- cubic Y2O3 [Ia-3], interstitial O, in its lowest form at each charge: DD-r2SCAN (remark: not checked against measurements) transition level above valence band (0/-2) 2.69 eV, pressure coefficient of the transition level's height above the valence band (0/-2) 11 meV/GPa, pressure coefficient of the transition level's depth below the conduction band (0/-2) 18 meV/GPa
- baddeleyite-type hafnium(IV) oxide, oxygen self-interstitial neighboring a silicon-on-hafnium substitution, lowest-energy structure taken separately for each charge: r2SCAN (remark: not checked against measurements) transition level above valence band (0/-2) 1.60 eV, pressure coefficient of the transition level's height above the valence band (0/-2) -24 meV/GPa, pressure coefficient of the transition level's depth below the conduction band (0/-2) 29 meV/GPa
- InAl₇N₈ [Cm], silicon-on-nitrogen substitution, ordered alloy, Wyckoff position 2a, coordinated by 4 Al at an average distance of 1.94 Å: r2SCAN with HSE06 band edges (remark: the host's gap may be too narrow; this method missed its lab check) transition level above valence band (+1/0) 2.07 eV, transition level below conduction band (+1/0) 2.46 eV, transition level above valence band (0/-1) 2.79 eV, transition level below conduction band (0/-1) 1.74 eV
- added Al atom in a-SiO₂, averaged over cells with only the lowest-energy site of each counted: PBEsol on r2SCAN geometries (remark: not checked against measurements; a learned potential made the glass) transition level above valence band (+3/+1) 1.35 eV, transition level above valence band (+1/0) 3.90 eV